{"compound": "bixbyite indium oxide", "system": "La_In, 24d: 0.28, 0, 0.25", "method": "DD-RSH-CAM", "luminescence band width at room temperature for capture of an electron by the defect with charge +1 [eV]": 0.67}
{"compound": "Ti0.5V1.5GeC", "space_group": "P63/mmc", "system": "random alloy", "method": "r2SCAN meta-GGA", "mean nearest-neighbour Ti–C distance [angstrom]": 2.10, "mean nearest-neighbour V–C distance [angstrom]": 2.04}